| Crystal | Space group | Case | Functional | Remark | Result |
|---|---|---|---|---|---|
| the reaction Mo(NH2)(OH)* + H* → Mo(NH2)* + H2O* on Mo/N-terminated β-Mo2N(001) | - | - | rev-vdW-DF2 | this method puts whole depositions too far uphill; the program warned about an electronic state | reaction energy for separately adsorbed reactants and products 1.74 eV |
| aqueous Si(NH2)3-NHSi(CH3)3 + HF reaction (Si–N cleavage, SiCN cluster model) | - | associative pathway, 3 additional explicit waters, etchant concentration 1 mol/L | B3LYP-D4/C-PCM | this method missed its lab check; probably overstates the barrier, as another protonated group would leave first; ωB97M-V's Si-N barriers are far below those from measured etch rates | Gibbs free energy increase at 25 °C between the two points that define the ωB97M-V barrier 44.3 kJ mol⁻¹ |
| free-standing ZrO2 slab (parent phase: antipolar orthorhombic Pbca, orientation: (001), cation layers: 6) | - | 5 adsorbed H2O per face per 53 Å² surface unit cell, indices based on a 10.1 × 5.3 × 5.1 Å unit cell | r2SCAN+rVV10 | not checked against measurements; some molecules are loosely bound and turn easily; sensitive to the arrangement of H | average Bader charge per cation in cation layer 1 from the higher-E_vac surface 2.70 e; average Bader charge per cation in cation layer 2 from the higher-E_vac surface 2.68 e; average Bader charge per cation in cation layer 3 from the higher-E_vac surface 2.68 e; average Bader charge per cation in cation layer 4 from the higher-E_vac surface 2.68 e; average Bader charge per cation in cation layer 5 from the higher-E_vac surface 2.68 e; average Bader charge per cation in cation layer 6 from the higher-E_vac surface 2.69 e |
| In3AlAs4 | P-43m | Ta on In's site, an ordered alloy | HSE06 | - | zero-phonon line (ZPL) for electron capture at q = +2 0.72 eV; d_FC (electron capture, initial charge state +2) 0.10 eV; mean energy of the phonons coupled to electron capture by a center of charge +2 30 meV; lower bound to the Huang-Rhys S factor for electron capture at a centre in charge state +2 3.4; classical nonradiative multiphonon (NMP) barrier for electron capture in charge state +2 0.96 eV; E_em (radiative e⁻ capture, initial charge +2) 0.62 eV |
| gas-phase reaction Sr(iPr-amd)2 → Sr(iPr-amd) + iPr-amd | - | iPr-amd: N,N'-diisopropylacetamidinato | PBE0-D3(BJ) | not checked against measurements | BDE_298 386.3 kJ mol⁻¹; entropy change of the reaction at 298 K and 1 bar 206 J/(mol K) |
| Nb2O5 (amorphous) | - | one Ne atom, guest at the saddle point in one glass model's migration bottleneck, inside a ring with 5 Nb and 5 O members, centred 2.02 Å from the nearest atom before gas insertion, tightest contact Ne to O 2.32 Å | r2SCAN+rVV10 | a learned potential made the glass; the top is approximate, as no saddle converged | Bader topological charge of Ne -0.05 e; Δr_max of the host atoms 0.31 Å; glass deformation energy E_def 0.28 eV |
| fourth transition state in the aqueous cleavage of the Si-O bond of Si(OSiH3)(OH)2-OSiH3 (a cluster model of SiO2) by NH3 | - | 3 further explicit waters, etchant at 1 mol/L, associative path; at this point: Si-O breaks | B3LYP-D4/C-PCM | - | silicon–oxygen separation along the bond to the leaving group 2.196 Å; modulus of the imaginary frequency ω_i 75 cm^-1 |
| otherwise clean silicon (001) surface with 2×1 periodicity and a single antimony atom immediately below the reaction site | - | reaction H* + H* → H2(g) (recombinative desorption) at neighbouring atoms of two dimers in one row (Si-H and Si-H), cell cross-section 2.36 nm² parallel to the surface | transition-state theory on RPBE//r2SCAN+rVV10 | r2SCAN+rVV10 missed its lab check on barriers | log10 of the rate constant in s⁻¹ at 400 °C -0.3; log10 of the rate constant in s⁻¹ at 600 °C 3.0; log10 of the rate constant in s⁻¹ at 800 °C 5.1; log10 of the rate constant in s⁻¹ at 1000 °C 6.5 |
| PH3⁺ formation by elimination of neutral Ni(CO) from gas-phase Ni(CO)(PH3)⁺ | - | - | ωB97M-V//ωB97X-D3(BJ) | not checked against measurements; unsure, as CCSD(T) disagrees; the double hybrid and the other functionals disagree | dissociation energy D_0 4.86 eV |
| aqueous [P(OH)4]⁺ ion | - | tetrahedral, S = 0 | ωB97M-V/SMD//B3LYP-D4 with no outer waters | - | intrinsic atomic orbital (IAO) charge of the P atom 2.37 e; average OH ligand charge (IAO) -0.34 e; IAO partial charge of the most positively charged hydrogen atom 0.471 e |
| amorphous InGaZnO4 cooled from the melt at 3 K/ps | - | O atom (bonded to 1 In, 2 Ga and 1 Zn at 1.82 to 2.40 Å), pristine, quenched model 2 | r2SCAN | such values missed their lab check; a learned potential made the glass | NQCC C_Q for ¹⁷O 3.70 MHz; EFG asymmetry parameter η 0.48 |
| BaAl2Si2 | I4/mmm | r2SCAN structure | LAK + Boltzmann transport with a constant mean free path | the same calculation in r2SCAN missed its lab check; a component's sign depends on the scattering that is assumed | ordinary low-field Hall coefficient R_H for B ∥ a at 295 K (negative for electrons) 17.5 ×10⁻¹⁰ m³/C; low-field ordinary R_H (295 K, H ∥ c) -0.132 ×10⁻¹⁰ m³/C; direction-averaged ordinary low-field Hall coefficient R_H at 295 K (negative for electrons) 11.6 ×10⁻¹⁰ m³/C |